Computed values

Within DFT (r2SCAN), Sn7S2Se2Te3 in C2/m is found to have a lowest optical phonon frequency at Γ (imaginary shown as negative) of -72.01 cm^-1.
Within DFT (r2SCAN), the Ta-Ru-Cu compound Ta3Ru4Cu in Pmmm (+3% uniaxial strain parallel to [001]) is found to have a lowest optical phonon frequency at Γ (imaginary shown as negative) of 77.03 cm^-1.
Hf2CSe MAX phase was studied in DFT (PBEsol), where its bulk elastic modulus equals 174 GPa.
scandium silver chromium oxide (ScAgCr2O8) in I-4m2 (pressure: 7.5 GPa) was studied in DFT (PBEsol), where its calculated energy gap equals 0.36 eV.
Within DFT (r2SCAN), KRbSrZn2Se4 in Cm (remark: without LO-TO splitting) is found to have an ω_max(Γ) of 236 cm^-1.
FeGa2S4 in P-42m was studied in DFT (PBEsol) (remark: not the ground state), where its isotropic aggregate VS equals 2.816 km s⁻¹ and its ΘD (elastic) equals 342.7 K.
SnGe4C in I-4m2 was studied in hybrid DFT (HSE06) (remark: doubtful: the cell is unstable against strain in DFT), where its GH equals 48.44 GPa, its aggregate Young's modulus Y (VRH) equals 121.5 GPa, its elastic modulus C11 equals 136.4 GPa, its elastic modulus C12 equals 53.83 GPa, its elastic modulus C13 equals 53.66 GPa and its elastic modulus C33 equals 145.4 GPa.
Within vdW-DF-C09, Ga3AlN2P2 in P3m1 (+0.75% uniaxial strain parallel to [11-20]) is found to have a calculated energy gap of 0.00 eV.
Within hybrid DFT (HSE06), InSiCN in P3m1 is found to have a volume per atom of 12.5 Å³/atom.
Sc2O3 in P63/mmc was studied in hybrid DFT (HSE06), where its lowest optical phonon frequency at Γ (imaginary shown as negative) equals 105.2 cm^-1.
Within r2SCAN+rVV10, CuInBi in P63mc is found to have a volume per atom of 23.4 Å³/atom.
Within PET-MAD-S 1.6 (machine-learned potential), tin mercury lead sulfide (Sn3Hg2PbS6) in P-31m is found to have a volume per atom of 24.5 Å³/atom.
rhombohedral BaBiO3 in R-3 (shear strain of +2.25% between the [1-100] and [0001] directions) was studied in hybrid DFT (HSE06) (remark: doubtful: the cells may differ in a second way, such as a distortion that only some of them made, so their differences needn't come from the stated change), where its calculated energy gap equals 0.94 eV.
TiGeSi2O8 in Immm was studied in DD-r2SCANH+SOC, where its calculated energy gap equals 4.41 eV.
Ga2PSb in R3m (+2.4% biaxial strain parallel to (0001), zero out-of-plane strain) was studied in r2SCAN+rVV10, where its strain energy per atom equals 13.59 meV/atom and its mean in-plane stress σ∥ (positive = tensile) equals 3.556 GPa.
Within DFT (PBEsol), Cs2TeCl2Br4 in I4/mmm is found to have a lowest optical phonon frequency at Γ (imaginary shown as negative) of 21.36 cm^-1, a relative permittivity εr (electronic contribution, averaged over directions) of 3.929, a mean long-wavelength refractive index of 1.982 and a ne − no of -0.126.